With LAK on r²SCAN geometries, we obtain for β-Ga2O3 (C2/m) with P on 8.33% of the Ga sites (3.2×10²¹ cm⁻³) (periodic array of neutral dopants, site beside 4 O, at the undoped r2SCAN lattice, site symmetry m, no spin-orbit coupling) (remark: not checked against measurements; another form is close in energy, and other methods may prefer it) a calculated ⟨EIB⟩ − EV of the lowest gap impurity band of 0.07 eV, a calculated EIB,bottom − EV for the lowest impurity band in the gap of 0.01 eV, a calculated upper edge of the lowest in-gap impurity band above the VBM of 0.11 eV, an electron filling of the lowest impurity band in the bandgap of 100 %, a P character of the lowest in-gap impurity band of 1 % and a P-neighbor share of the lowest in-gap impurity band of 56 %.
With r²SCAN on r²SCAN+rVV10 geometries, we obtain for a C atom (bonded to 3 H and C; 2.3 Å above the adsorbate-free surface's top heavy atom; one of 3 alike) of intact adsorbed Hf(NEtMe)4 on pristine bixbyite-type In2O3(111) (coverage 0.56 per nm²) a Bader effective charge of carbon in the ground state of -0.03 e, a q_Bader(C) with the core hole (hole charge included) of -1.11 e, an increase in the adsorbate's Bader electron population with the core hole (an overestimate of the charge transfer) of 0.14 and a range of initial-state C 1s core-level shifts among like atoms (max − min) of 0.68 eV.
Calculations on the aqueous cleavage of the Si-C bond of Si(OH)2-CH2 in the ring Si(OH)2CH2(SiH2CH2) (a cluster model of SiC or SiCO) by F⁻ (3 further explicit waters, etchant at 1 mol/L, associative path) with ωB97M-V/C-PCM//B3LYP-D4 (remark: this method missed its lab check) yield a G(reactant complex) − G(separated reactants) at 25 °C of 14.1 kJ/mol, a Gibbs energy of activation Δ‡G for TS1 measured from the isolated reactants (formation of the Si-F bond, 25 °C) of 44.4 kJ/mol, a free energy of the adduct intermediate relative to the isolated reactants at 25 °C of 36.3 kJ/mol, a ΔG of TS2 vs. separated reactants (Si–C cleavage + H transfer, 25 °C) of 64.1 kJ/mol and a G(product complex) − G(separated reactants) at 25 °C of -134.1 kJ/mol.
With r²SCAN+rVV10, we obtain for a gain peak (mostly the antisymmetric C-H stretch of CH3 bonded to C; the higher in wavenumber of 2 such) in the infrared difference spectrum (after less before, reacting groups only, field normal to the surface, 20 cm-1 line width) of the step Ru(dmbd)(CO)3 → Ru(dmbd)(CO)2* + CO* (dmbd = 2,3-dimethylbutadiene) on bare Al(111) surface (1.1 nm² cell) (remark: such values missed their lab check in r2SCAN+rVV10; the product may have lower forms) a harmonic normal-mode frequency of 3080 1/cm.
With DFT (r2SCAN), we obtain for an In atom (bonded to 6 O; to 5 O without the defect; 2.98 Å from the defect) at interstitial H (charge -1; as a hydroxyl; nearest metals Zn at 2.3 Å, Zn at 2.4 Å, Ga at 2.6 Å, Zn at 2.6 Å and In at 3.0 Å) in amorphous multicomponent oxide with In, Ga and Zn cations in a mole ratio of 1:3:6 (remark: not checked against measurements; a learned potential made the glass; metals trap two of the electrons, and in HSE06 such forms are almost never as stable as charge +1; includes a lasting rearrangement of the glass; without the cell's charged background, about 0.2 eV higher per unit of positive charge; with the core hole its sign may differ) an In 1s XPS binding energy shift (initial-state approximation) referenced to the mean of all In sites in the defect-free film of 0.04 eV and a ΔEB(In 1s, initial state) with respect to the same site in the defect-free cell of -0.17 eV.
With RPBE on r²SCAN+rVV10 geometries, we obtain for a shorted capacitor of wurtzite Al0.67Sc0.33N (0001) between Ru(0001) electrodes (8 cation planes thick, ordered alloy with zigzag chains of the rarer cation, hcp Ru strained to fit the film, abrupt single-domain model, with 1/3 N removed for each outermost cation at its top interface, polarized away from the top interface) (remark: not checked against measurements; includes any change in the interface's reconstruction) an energy change from the stoichiometric interface (relative to N2 at 0 K, uncorrected) of 1.31 eV per N removed.
With DFT (r2SCAN), we obtain for the recoil ejection of HfCl3 from the surface of initially bare amorphous HfO2, then modified (O replaced by 2 Cl: 5.0 per nm²) (kick along the outward normal to the group HfCl3 as a whole, which has 1 Hf-O and 2 Hf-Cl bonds to the surface and whose Hf lies 1.94 Å below the highest atom, 1.19 nm² cell at 0 K) (remark: a learned potential made the glass; on a coarse k-mesh that may miss the band edges) a calculated VBM–CBM gap of the slab before the recoil kick of 4.23 eV.
Calculations on a Si3≡Si• dangling bond near the HfSiO4/Si(001) interface (0.5 Å into the Si from interface 2, the lower (001) face of Si against HfSiO4, total charge 0, reaction: Si-Cl + H2O → Si-OH + HCl) with DFT (r2SCAN) (remark: one path at one site in one model; not checked against measurements) yield a total-energy change from initial to final state of 1.37 eV.
Calculations on Mo on Ti's site in rutile TiO2 in P42/mnm (charge 0, spin 1, about C2h symmetry, nucleus: Mo with 6 O at 1.97 to 2.05 Å, part of the defect and with the most spin) with hybrid DFT (HSE06) (remark: not checked against measurements) yield a ⁹⁵Mo quadrupolar coupling constant CQ of 4.52 MHz and a η_EFG of 0.11.
Calculations on the reaction AlH(N(CH3)2)2* → AlH(N(CH3)2)* + N(CH3)2* on Al/Cu-terminated θ-CuAl2(101) with harmonic transition-state theory on optB88-vdW//rev-vdW-DF2 (remark: the same calculation in rev-vdW-DF2 missed its lab check on barriers) yield a decadic logarithm of the forward rate coefficient in s⁻¹ at 200 °C of 8.1, a decadic logarithm of the forward rate coefficient in s⁻¹ at 300 °C of 9.1, a decadic logarithm of the forward rate coefficient in s⁻¹ at 400 °C of 9.9, a log10 of the site-normalized backward rate constant in s⁻¹ at unit coverages, 300 °C of 10.1 and a common logarithm of the reaction probability per molecule striking the surface from the gas at 300 °C of 0.0.
Calculations on TiAl3 in I4/mmm (D022 structure, in tension along [001], other stresses relaxed) with DFT (r2SCAN) yield a strain energy at 15% tensile strain of 192.6 meV atom⁻¹, a strain energy at 17.5% tensile strain of 249.7 meV atom⁻¹ and a strain energy at 20% tensile strain of 310.4 meV atom⁻¹.
Calculations on an O self-interstitial neighboring a La substitutional on Al (O_i–La_Al) in α-Al2O3 in R-3c (charge +2, spin 1, about C1 symmetry, nucleus: O with 3 Al at 1.85 to 1.94 Å, 1 O at 2.10 Å and 1 La at 2.25 Å, 2.1 Å from the atom with the most spin) with DD-PBE0 on HSE06 geometries yield a ¹⁷O Fermi contact term of -41.2 MHz, an axial component of the ¹⁷O hyperfine tensor, (A∥ − A_iso)/2 of -27.9 MHz, an oxygen-17 quadrupole coupling constant (QCC) of -5.02 MHz and a ∫(ρ↑ − ρ↓) dV over the atom's Voronoi cell of 0.329 electrons.
Calculations on a cluster of 4 Zn atoms on the clean (100) surface of distorted cubic TaN (lowest flat-lying form) with DFT-PBEsol (remark: a soft, vacancy-free slab, unlike the real crystal) yield a shortest Zn-Zn distance in the cluster of 2.47 angstrom, a shortest interatomic distance to N in the surface of 2.53 angstrom, a net atomic charge summed over the cluster, Bader method of -0.25 e, a μ_spin(cluster), Hirshfeld of 0.0 μ_B and a cluster/support interaction energy with the isolated cluster kept at its adsorbed geometry (positive for attraction) of 3.64 eV.
Calculations on a Ca substitutional on Ni (CaNi) in Ni2Si in Pnma (the lowest of the inequivalent sites) with optB86b-vdW on r²SCAN geometries (remark: not checked against measurements) yield a solution energy of Ca relative to bulk Ca and bulk Ni of 2.32 eV.
Calculations on gaseous MoF(NH2) (name: amidofluoromolybdenum) with G0W0@ωB97X-D3(BJ)//ωB97X-D3(BJ) (remark: not checked against measurements) yield a negative of the energy of occupied level 1 relative to vacuum, counted from the highest, degenerate levels grouped of 8.1 eV, a negative of the energy of occupied level 2 relative to vacuum, counted from the highest, degenerate levels grouped of 8.4 eV, a negative of the energy of occupied level 3 relative to vacuum, counted from the highest, degenerate levels grouped of 9.1 eV, a negative of the energy of occupied level 4 relative to vacuum, counted from the highest, degenerate levels grouped of 9.3 eV, a negative of the energy of occupied level 5 relative to vacuum, counted from the highest, degenerate levels grouped of 10.5 eV and a negative of the energy of occupied level 6 relative to vacuum, counted from the highest, degenerate levels grouped of 13.1 eV.
Calculations on a Ti substitutional on Si neighboring a Si-on-C antisite (TiSi–SiC) in 4H-SiC (4H polytype, charge -1, spin 1/2, on the quasi-cubic site of C and the quasi-cubic site of Si, about Cs symmetry, nucleus: C with 4 Si at 1.92 to 1.97 Å and 1 Ti at 2.36 Å, 2.36 Å from the atom with the most spin) with PBEsol on HSE06 geometries yield a carbon-13 contact hyperfine coupling of -5.46 MHz, an axial component b of the carbon-13 hyperfine tensor (A∥ = a + 2b) of 2.33 MHz and a ∫(ρ↑ − ρ↓) dV over the atom's Voronoi cell of 0.038 electrons.
Calculations on a freestanding (10-10) thin film (t = 1.78 nm) of Ti in P6_3/mmc (14 atomic layers, both faces Ti-terminated and cut 0.85 Å above the next layer) with DFT (r2SCAN) (remark: not checked against measurements; magnetic here, unlike the bulk, perhaps spuriously; the density wasn't fully converged) yield an excess energy with respect to bulk at 0 K of 0.259 eV per atom and a (E − E_bulk)/A at 0 K (A the nominal surface area) of 2.13 J/m².
Calculations on randomly distributed substitutional W on Al sites in NiAl in Pm-3m (11.8 per 100 lattice sites, or 24% of the Al sites) with DFT-PBEsol yield a root-mean-square displacement of atoms from their ideal lattice positions of 0.14 angstrom and a largest eigenvalue of the strain tensor relative to the volume-matched perfect crystal, in any cell, accurate to within 2 points of 1.8 %.
Calculations on a Zn atom (bonded to 5 O at 2.01 to 2.13 Å) in non-crystalline Ga-Zn oxide of metal composition Ga:Zn = 5:1 (defect-free, quenched sample 4) with DFT (r2SCAN) (remark: such values missed their lab check; a learned potential made the glass; the sign means little, as η is near 1) yield a ⁶⁷Zn quadrupole coupling C_Q (eQV_zz/h) of -8.9 MHz and a quadrupolar asymmetry of 0.93.
Calculations on Ru in place of one Si atom 0.4 Å below the Sc-terminated ScSi(010) surface (axes c < a < b) with BEEF-vdW on rescaled rev-vdW-DF2 geometries (remark: the same calculation in rev-vdW-DF2 missed its lab check on pure metals; reference state: run without spin, though it may be magnetic) yield a ΔE_seg (this site minus the equivalent site at 5.4 Å depth) of -0.20 eV.
Calculations on an O atom (bonded to 3 In and 1 Ga; 2.85 Å from the defect) at interstitial H (charge -1; as H on metal; nearest metals In at 1.8 Å, In at 2.0 Å, Ga at 2.7 Å, In at 3.5 Å and In at 3.6 Å) in amorphous In-Ga oxide (In:Ga = 2:1) with DFT (r2SCAN) (remark: not checked against measurements; a learned potential made the glass; usually not the lowest form at this charge; includes a lasting rearrangement of the glass; without the cell's charged background, about 0.2 eV higher per unit of positive charge; with the core hole its sign may differ) yield an O 1s XPS binding energy shift (initial-state approximation) referenced to the mean of all O sites in the defect-free film of 0.22 eV and a ΔEB(O 1s, initial state) with respect to the same site in the defect-free cell of 0.04 eV.
Calculations on an O self-interstitial neighboring a Ga-on-Zn antisite (O_i–Ga_Zn) in InGaZnO4 in P2/m (with its cations ordered, net spin 0 μB at charge +1 and 1 μB at charge 0, in a metastable form at charge +1) with HISS (remark: one charge is never the lowest (negative U); the pair isn't bound at some charges; this method missed its lab check) yield a donor level (0/+) above Ev of 2.84 eV and a donor level (0/+) below Ec of 1.20 eV.
With DFT-PBEsol, we obtain for B diffusion along the Σ19 (116)[1-10] symmetric tilt grain boundary in bcc W (remark: the same calculation in r2SCAN missed its lab check) an activation energy Q for diffusion parallel to [1-10], incl. any defect formation of 1.51 eV.
Calculations on the reaction Ir(EtCp)(cod)* → Ir(cyclo[CCH2CH2CHCHCH2CH2CH])(EtCp)* + H* on Ir(111) precovered with 3.7 CO per nm² (1.61 nm² cell, cod: 1,5-cyclooctadiene) with RPBE//rev-vdW-DF2 (remark: the reactant is unbound in this method, so this means little) yield a reaction barrier measured from the adsorbed reactant of 0.72 eV.
With hybrid DFT (HSE06), we obtain for a Ga DB (As_2O back-bonded) near Al2O3/In0.5Ga0.5As(001) with cation termination (0.5 Å into the In0.5Ga0.5As from interface 1, the upper cation-terminated (001) face of In0.5Ga0.5As against Al2O3, total charge 0, reaction: Ga• + HCl → Ga-Cl + H) (remark: one path at one site in one model; not checked against measurements) a ΔE of reaction, isolated reactants to isolated products of 0.65 eV.
With DFT-PBEsol, we obtain for an individual Al atom on an uncovered MgO(100) substrate (remark: the same calculation in r2SCAN+rVV10 missed its lab check on barriers) a lowest-barrier direction's hop activation energy of 0.374 eV.
Calculations on a Si substitutional on La neighboring a Ge substitutional on La (SiLa–GeLa) in A-La2O3 (charge +1, spin 1/2, about C1 symmetry, nucleus: La with 7 O at 2.33 to 2.76 Å, 3.44 Å from the atom with the most spin, mean of 2 alike) with PBEsol on HSE06 geometries (remark: this charge is never the stable one) yield a ∫(ρ↑ − ρ↓) dV over the atom's Voronoi cell of 0.005 electrons.
Calculations on H in an interstitial position neighboring an As-on-B antisite (H_i–As_B) in cubic BAs in F-43m (charge 0, C3v symmetry) with PBEsol at r²SCAN's lattice yield a defect bond length d_H-As from a single-k-point calculation in the 64-site supercell of 1.626 angstrom.
With harmonic transition-state theory on optB88-vdW//rev-vdW-DF2, we obtain for the elementary step CH3CH(CH3)OH* → CH3C(CH3)OH* + H* on Br-covered Mo(110) with 5.3 preadsorbed Br atoms per nm² (1.12 nm² cell) (remark: the same calculation in rev-vdW-DF2 missed its lab check on clean surfaces' barriers; the layer rearranges into a higher form than its reference, and a lower one may exist; may be too fast, as any rise to the separated fragments isn't counted) a decadic logarithm of the forward rate coefficient in s⁻¹ at 200 °C of -0.8, a decadic logarithm of the forward rate coefficient in s⁻¹ at 300 °C of 1.5, a decadic logarithm of the forward rate coefficient in s⁻¹ at 400 °C of 3.2 and a log10 of the reactive uptake coefficient at 300 °C, excluding site blocking by the layer of -8.6.
With PBEsol on r²SCAN geometries, we obtain for a Sn substitutional on N (SnN) in NbN in P-6m2 (remark: not checked against measurements) a dissolution energy of Sn with bulk Sn and N2 as reference states of 11.16 eV.
Calculations on an O atom (neighbours Zn at 1.96 Å (which has 4 O), Zn at 2.01 Å (4 O), Zn at 2.12 Å (5 O), In at 2.13 Å (5 O)) in non-crystalline In-Zn oxide of metal composition In:Zn = 1:3 (defect-free, quenched sample 7, 1 eV broadening, energy scale calibrated to ZnO's measured peak) with r²SCAN with a full core hole (remark: such values missed their lab check; a learned potential made the glass) yield an O K-edge XANES onset energy at σ = 0.25 Mb of 531.70 eV, an O K-edge absorption centroid position in the 528–548 eV window of 538.28 eV and an O K-edge NEXAFS peak energy (sole peak) of 535.5 eV.
Calculations on AlF3 adsorbed on Rh(100) with rev-vdW-DF2 yield a nearest surface Rh distance from adsorbate Al of 2.50 angstrom, a nearest surface Rh distance from adsorbate F of 2.33 angstrom and a maximum Al–F bond distance in the adsorbate of 1.73 angstrom.